We ran SCAN on intermetallic Mg₃RuPd₂Pb₃ (space group P-62m, no. 189) (same cell size and shape as Mg₃RuPd₂Sn₃) and found that its mean density of states in a window of roughly ±0.2 eV centred on E_F is 0.410 states/eV per atom.
We ran LDA on Mo10B4AsP (space group I422) (-2% uniaxial strain along [100]) and found that its computed E_gap is 0.0 eV.
We ran SevenNet-l3i5 (machine-learned potential) on CsRbSnF6 (space group P312) and found that its V/N is 25 Å³ per atom.
We ran WC on rock-salt YN (space group Fm-3m) (remark: doubtful: the gap is so narrow that the bands may be crossed or inverted) and found that its computed E_gap is 0.1 eV. Measurements on it find a band gap of 1.5 eV.
We ran PBEsol on AlAs₄Ga₅P₂ (space group Pmm2, no. 25) and found that its direction-averaged hole mass m_h (harmonic mean) is 0.147 mₑ, its Hill shear modulus is 45.58 GPa, its modulus of elasticity (Hill average) is 113.7 GPa, its Poisson's ratio (Hill) is 0.247 and its Vickers hardness predicted by an empirical model is 6.882 GPa.
We ran LDA on iodine azide (space group Cmc2₁, no. 36) (under an applied pressure of 4 GPa) and found that its direction-averaged hole mass m_h (harmonic mean) is 2.206 mₑ.
When SrZnGe2O6 (space group R-3) is calculated with SOGGA, the E_form is -2.0 eV per atom.
We ran MACE-MPA-0 (machine-learned potential) on Fe3Ir (space group Immm) (remark: without LO-TO splitting) and found that its top zone-centre optical mode is 255 1/cm.
When BeCaHP (space group P3m1, no. 156) is calculated with PBEsol (remark: without LO-TO splitting), the top zone-centre optical mode is 1387 1/cm.
When platinum dinitride (space group Pa-3, no. 205) ((001) biaxial strain, ε = -1.6%) is calculated with PBEsol, the computed E_gap is 1.7 eV.
We ran HSE06 on strontium silicofluoride (space group R-3, no. 148) and found that its V/N is 16 Å³ per atom.
We ran r²SCAN on intermetallic Fe₃PtNi₂ (space group P3m1, no. 156) (same cell size and shape as Ru₃PtNi₂) and found that its magnetic moment per atom is 1.8 μ_B/atom.
We ran HSE06 on cobalt chromium gallium oxide (Co₂CrGaO₆) (space group R3, no. 146) (remark: doubtful: it includes the strain energy of another functional's geometry) and found that its E_form is -1.7 eV per atom.
We ran r2SCAN+D3(BJ) on Al₄CI₆O (space group R3m, no. 160) and found that its electron band mass is 0.66 mₑ.
We ran r²SCAN on yttrium chromium boride (YCrB₄) (space group Cmmm, no. 65) and found that its mean density of states in a window of roughly ±0.4 eV centred on E_F is 0.189 states/eV per atom.
We ran PBEsol on lutetium tin oxide (Lu₂SnO) (space group P4/nmm, no. 129) (+1.5% [110] uniaxial strain) and found that its V/N is 20 Å³ per atom.
When L21 Co₂MnSn ((111) biaxial strain, ε = +1.5%) is calculated with PBEsol, the magnetic moment per atom is 1.3 μ_B/atom. Measurements on unstrained Co2MnSn (Fm-3m) find a saturation moment per atom of 1.27 μB.
We ran HSE06+D3 on C₈H₁₀N₂O₆ (space group P1, no. 1) and found that its computed E_gap is 4.4 eV.
When C₉H₁₁NS₃ (space group P1, no. 1) is calculated with rVV10 (remark: doubtful), the electron band mass is 2.75 mₑ.
When Sr2CdO2I2 (space group C2/m) (on the lattice of Sr2ZnO2I2) is calculated with PBEsol, the θ_D^el is 208.0 K.
We ran PBEsol+D3 on cadmium(II) selenide (space group R-3m, no. 166) (same cell size and shape as CdTe) and found that its computed direct band gap is 0.363 eV. Measurements on unstrained CdSe (P63mc) find a band gap of 1.74 eV (300 K).
When intermetallic TiNi₅ (space group Cmmm, no. 65) is calculated with r2SCAN+rVV10, the E_form is -0.3 eV per atom.
We ran TM on SnPtO4 (space group I41md) and found that its direction-averaged hole mass m_h (harmonic mean) is 2.087 mₑ.
When MnRu (space group Pm-3m) is calculated with PBEsol+SOC, the mean density of states in a window of roughly ±0.2 eV centred on E_F is 0.648 states/eV per atom, the largest atomic spin magnetic moment is 2.902 μB and the max. abs. orbital moment on a single atom is 0.029 μB.